Simulation summary

1. InGaZnO4 (space group R3m) with 6.25% Sc substitution on the In sublattice (7.7×10²⁰ cm⁻³), crystal with Ga and Zn in separate layers, periodic array of neutral dopants, at the undoped r2SCAN lattice, no spin-orbit coupling: TASK on r2SCAN geometries (remark: the same calculation in HSE06 missed its lab check) calculated change in the gap between the host-like VBM and CBM on doping 0.070 eV
2. bare (-111) surface of monoclinic ZrO2, reaction Zr* + iPrOH(g) → Zr(OiPr)* + H* (on O) at a top Zr atom (originally bonded to 6 O), 1.33 nm² cell: HSE06-D3(BJ)//r2SCAN+rVV10 (remark: not checked against measurements) energy of reaction for ligand uptake -1.84 eV